DFT results

Crystal & Space group & Case & Theory & Remark & Result \\
\hline
tetragonal copper cadmium germanium selenide & - & neutral v_Cd defect, supercell size: 32 atoms, reference: pure elements & DFT-PBEsol & - & defect formation energy 1.63 eV \\
SnSi3C4 & P3m1 & neutral Sn vacancy, under -1.5% of biaxial strain in the (0001) plane (on the ordered crystal's own axes), 32-atom cell & DFT-PBEsol & doubtful: the moment doesn't fit the electron count, so bands are partly filled on this k-mesh & theoretical largest energy gap near the Fermi level 0.287 eV; theoretical E_gap (HOMO-LUMO) 0.000 eV \\
Ta2NbN3 & P-6 & neutral Ta-on-Nb antisite, 36-atom cell & DFT (LDA) & - & density of states within about 0.4 eV of the Fermi energy 0.114 states/eV per atom \\
orthorhombic SiP2 & Pbam & sheet, 1 layer & PBE+D3(BJ) & - & cleavage energy Ecl 0.44 J m-2 \\
tetragonal ordered Cd0.5Zn0.5O & No. 115 & - & DFT-PBE & doubtful & modulus of rigidity (Hill average) 26.56 GPa; Hill-averaged Young's modulus 73.70 GPa; elastic stiffness c11 157.7 GPa; elastic stiffness c12 64.28 GPa; elastic stiffness c13 100.7 GPa; elastic stiffness c33 134.1 GPa \\
TiMoS4 & P-6m2 & - & PBE+D3(BJ) & - & density of states within about 0.4 eV of the Fermi energy 0.220 states/eV per atom \\
trigonal B4N3P(11-20) surface & No. 156 & thickness t = 5.4 Å & DFT (LDA) & doubtful: it includes the strain energy of another functional's geometry & surface energy σ 0.24 J m-2 \\
trigonal Al3PAs2(11-20) surface & No. 156 & thickness t = 9.9 Å & DFT-PBEsol & - & surface energy σ 0.86 J m-2 \\